DFT results

| Formula | Space group | Functional | Remark | Formation energy [eV per atom] |
|---|---|---|---|---|
| V3C2N | Immm, #71 | DFT-HSE06 | - | -0.7 |
| Fe4Ga4SiGe | C2/m | DFT-HSE06 | not the ground state | 0.0 |
| Al4Rh3Cu | Pmmm, #47 | OFR2 | - | -0.8 |
| Zr4CN3 | I4/mmm, #139 | r²SCAN+rVV10+SOC | - | -1.8 |